First-principles data

GGA-PBEsol predicts that N substituting for O in InCu3O2 (R-3m) (1 in 8) has a DOS near E_F (about ±0.4 eV) of 0.179 states/eV per atom.
GGA-PBEsol gives aluminum replacing silicon in NbSiC2 (R3m) (14.3% Al doping) a DOS near E_F (about ±0.4 eV) of 0.373 states/eV per atom.
rev-vdW-DF2 gives I substituting for Se (site 1 of 3) in HfPtSe3Te (Pm) (16.7% I) a DOS near E_F (about ±0.4 eV) of 0.444 states/eV per atom.
DFT-LDA predicts that V3TaNb2C6 (P-6) has a DOS near E_F (about ±0.4 eV) of 0.529 states/eV per atom.
DFT-LDA predicts that phosphorus replacing selenium in ScVSe2Te2 (P-6m2) (1 out of 8) has a DOS near E_F (about ±0.4 eV) of 0.671 states/eV per atom, a total magnetic moment per cell of 0.000 μB and a maximum local spin moment of 0.000 μB.
GFN1-xTB (tight binding) gives Nb2Mo2SSe7 (P3m1) a DOS near E_F (about ±0.4 eV) of 0.520 states/eV per atom.
GGA-PBE gives TaTiN2 (P-6) a DOS near E_F (about ±0.4 eV) of 0.354 states/eV per atom.
r2SCAN+SOC predicts that germanium replacing silicon (6-fold site) in NbReSi (P31m) (1 out of 9) has a DOS near E_F (about ±0.4 eV) of 0.456 states/eV per atom.